First-principles data

We ran r²SCAN on a (100) film of Sc2Se (about 7 Å thick, with Lu for the outermost Sc) and found that its work function φ is 3.4 eV.

We ran r²SCAN on a (010) slab of In₂Te [#12] (thickness t = 10.9 Å) and found that its work function φ is 4.2 eV.

We ran r²SCAN on a (110) slab of Fe₅TaTi₄ [#123] (thickness t = 4.2 Å) (remark: doubtful) and found that its work function φ is 4.2 eV.

When a (112̄0) slab of ordered ZrSb₀.₅P₀.₅ [#194] (thickness t = 9.5 Å) is calculated with PBEsol, the work function φ is 4.0 eV.

When a (001) slab of Au₂PdMg₈ [#71] (thickness t = 12.5 Å) is calculated with LDA, the work function φ is 3.5 eV.

We ran HSE06 on a (110)-oriented slab of InAgPtSc (about 12 Å thick, with mercury in place of the outermost silver) and found that its work function φ is 4.2 eV.

We ran r²SCAN+D3(BJ)+SOC on a (110) slab of GaIrTiMg [#216] (thickness t = 19.7 Å) and found that its work function φ is 4.0 eV.

We ran LDA on a (100) film of Ca2Pd2Bi (about 8 Å thick (on the ordered crystal's own axes)) and found that its work function φ is 3.1 eV.

We ran HSE03 on a (101̄0) slab of BiMg₅ [#155] (thickness t = 8.0 Å) and found that its work function φ is 3.4 eV.

When a (001) slab of SnRuCe [#12] (thickness t = 19.2 Å) is calculated with r²SCAN+SOC, the work function φ is 4.1 eV.

We ran r²SCAN on a (001)-oriented slab of PdLaGe₂ (thickness ≈ 9 Å) and found that its work function φ is 3.9 eV.

We ran PBEsol on a (100) slab of Cu₅Mg [#12] (thickness t = 15.5 Å) and found that its work function φ is 4.5 eV.

We ran optB88-vdW on a (110) slab of Ta₂NbV₂C₅ [#139] (thickness t = 4.3 Å) and found that its work function φ is 3.6 eV.

We ran r²SCAN on a (101̄1) slab of Cu₂Ir₃ [#166] (thickness t = 9.2 Å) and found that its work function φ is 5.1 eV.

When the (100) surface of NiCu2Al [I-4m2] (9.1 Å film) is calculated with r²SCAN+rVV10, the work function φ is 4.6 eV.

We ran r²SCAN on a (111) slab of BiCs₂F₆ [#225] (thickness t = 16.1 Å) and found that its work function φ is 5.6 eV.